1. Rh (111) coating on ζ-Fe2N-type W2C (111): r2SCAN+rVV10 (remark: this method failed its lab check) interfacial cleavage energy 4.34 J m-2, work of adhesion W_ad (at most 2γ_metal) 4.34 J m-2, contact angle (CA) 51 deg
2. tetragonal AgInSe2 (101)/tetragonal AgInS2 (101): r2SCAN+rVV10 interfacial separation energy per unit area 1.07 J m-2, minimum atom–atom separation across the interface 2.48 Å, interface dipole energy -0.28 eV
3. cubic Co2MnSi (110)/tetragonal Cu2CdGeSe4 (001): r2SCAN+rVV10 (remark: this method failed a lab check: work of separation) work of separation (WoS) 1.50 J m-2
4. Fm-3m RbF(100) on C2/m Al2O3(100): r2SCAN+rVV10 work of separation (WoS) 0.64 J m-2, closest atomic contact across the interface 1.88 Å, interface dipole potential -2.82 eV